Simulation summary

Fe4Pt4Ni in I4/mmm, no. 139 / SevenNet-0 (machine-learned potential) (remark: without LO-TO splitting) / ω_max(Γ): 207 cm⁻¹
BeCd5Te6 in P3m1 / PET-OMat-S (machine-learned potential) (remark: without LO-TO splitting) / ω_max(Γ): 444 cm⁻¹